HSE06 hybrid DFT gives BiKBaTe$_{3}$ in P2$_{1}$/m, monoclinic a calculated E$_{g}$ of 2.0 eV. r2SCAN+D3(BJ) gives C$_{6}$H$_{14}$Cl$_{4}$CoSb$_{2}$ in P2$_{1}$/c, monoclinic an average volume per atom of 13 Å³ per atom. rev-vdW-DF2 gives CrAgP$_{2}$S$_{6}$ in P2/c, monoclinic (+2.4% uniaxial strain along [001]) (remark: not the ground state) a net spin moment of 0.3 Bohr magnetons per atom. HSEsol gives Co4PtNi in P-6m2 a net spin moment of 1.5 Bohr magnetons per atom. MACE-MPA-0+D3(BJ) (machine-learned potential) gives Zr$_{2}$HfS$_{6}$ in P-31m, trigonal (on the lattice of HfTi2S6) an arithmetic mean of the Voigt and Reuss shear moduli of 20.56 GPa, an E$_{Hill}$ of 56.12 GPa, an elastic stiffness coefficient c$_{11}$ of 194.9 GPa, an elastic stiffness coefficient c$_{12}$ of 61.19 GPa, an elastic stiffness coefficient c$_{13}$ of 23.95 GPa and an elastic stiffness coefficient c$_{33}$ of 83.43 GPa. DFT (PBEsol) predicts that CoFe$_{5}$Mn$_{2}$ in Imm2, orthorhombic has a crystal density of 9.365 g/cm3, a mean NN distance of 2.382 Å, a cell parameter a of 2.435 Å, a length of lattice vector b of 15.45 Å, a lattice parameter c of 4.223 Å and a mean bond length between the Co site and its 12 nearest neighbours of 2.415 Å. RPA@r2SCAN predicts that Ru$_{3}$AgNiRh in Amm2, orthorhombic has a formation enthalpy of 0.5 eV per atom. sX-LDA gives Zn$_{2}$BeSSe$_{2}$ in Imm2, orthorhombic a calculated E$_{g}$ of 3.0 eV.